DFT results

| Crystal | Symmetry | Method | Remark | Energy of mixing from CsAlC2O6 and CsAlC2S6 in the R-3 structure [meV/atom] |
|---|---|---|---|---|
| CsAlC2S2O4 | P-1 | HSE06 | doubtful: the cell and its end members may not have kept one structure | 55.99 |